Within r2SCAN+rVV10 shifted to the HSE06 gap, Cs3Ca2Br7 (I4/mmm) is found to have a RI at 589 nm (polarization ⊥ c) of 1.73 and a n_c(589 nm) of 1.74. Within r2SCAN shifted to the HSE06 gap, monoclinic CsF6ORe (P2_1/c, monoclinic) is found to have a refractive index at 589 nm in a direction 44° from the a axis of 1.62, a refractive index along the b axis at 589 nm of 1.62 and a refractive index (589 nm, 42° from c) of 1.77. Within r2SCAN shifted to the HSE06 gap, monoclinic B5CdK3O10 (P2_1/c, monoclinic) is found to have a refractive index (589 nm, 17° from c) of 1.56, a refractive index along the b axis at 589 nm of 1.58 and a refractive index at 589 nm in a direction 48° from the a axis of 1.58. monoclinic KOSbSe (Cc, monoclinic) was studied in r2SCAN+rVV10 shifted to the HSE06 gap, where its refractive index n for 589 nm light polarised nearly normal to the b–c plane equals 2.30, its refractive index along the b axis at 589 nm equals 2.40 and its refractive index (589 nm, 5° from c) equals 2.65. SrLa2Cu2O6 (I4/mmm) was studied in r2SCAN shifted to the HSE06 gap, where its RI at 589 nm (polarization ⊥ c) equals 2.61 and its n_c(589 nm) equals 2.11. triclinic C16H17NO3S (P-1, triclinic) was studied in r2SCAN+rVV10 shifted to the HSE06 gap, where its refractive index (589 nm, 50° from c) equals 1.60, its refractive index at 589 nm in a direction 37° from the a axis equals 1.93 and its refractive index at 589 nm in a direction 28° from the b axis equals 2.01. monoclinic CeHo3S6 (P2_1/m, monoclinic) was studied in r2SCAN shifted to the HSE06 gap, where its refractive index at 589 nm in a direction 45° from the b axis equals 2.42, its refractive index at 589 nm in a direction 41° from the a axis equals 2.49 and its refractive index (589 nm, 36° from c) equals 2.51. monoclinic C4H4N8 (P2_1/c, monoclinic) was studied in r2SCAN+rVV10 shifted to the HSE06 gap, where its refractive index (589 nm, 53° from c) equals 1.53, its refractive index along the b axis at 589 nm equals 1.86 and its refractive index at 589 nm in a direction 27° from the a axis equals 2.47.